{"formula": "monolayer MgAl₂Se₄ stacked on monolayer MoSe₂", "xc": "r²SCAN+rVV10", "binding energy per unit area [meV/Å^2]": 14.0, "van der Waals gap [Å]": 3.53, "interface dipole [eV]": -0.103}
{"formula": "P42/mnm MoO2(100) on P42/mnm MgTa2O6(101)", "xc": "r²SCAN+rVV10", "remark": "this method failed a lab check: work of separation", "work of separation [J m⁻²]": 1.93}